| crystal | space group | system | theory | remark | result |
|---|---|---|---|---|---|
| baddeleyite-type hafnia | - | tin–tantalum complex (Sn_Hf–Ta_Hf), total magnetic moment 0 μB for q = -1 and 1 μB for q = -2, metastable configuration at q = -1 | HISS | the host also self-traps holes; such values missed their lab check | 0 K emission peak width (FWHM) for capture of a VBM hole by the -2 charge state 0.55 eV |
| hexagonal lanthana | P-3m1 | antimony-on-lanthanum substitution (Sb_La), spin state with total moment 0 μB for defect charge 0 and 1 μB for defect charge -1 | r²SCAN | one charge is never the lowest (negative U); the host also self-traps holes; such values missed their lab check | 0 K emission peak width (FWHM) for capture of a VBM hole by the -1 charge state 0.46 eV |